DFT results

formula; symmetry; system; functional; result
WMoSi4; C2/m; -; DFT (r2SCAN); density of states within about 0.4 eV of the Fermi level 0.095 states/eV per atom
ZrHf3O8; Pmmm; neutral O vacancy (site 1 of 4), 24-atom cell; DFT (PBEsol); "mean outward shift of the defect site's first shell of neighbours -0.008 Å; largest shift of a host atom 0.049 Å"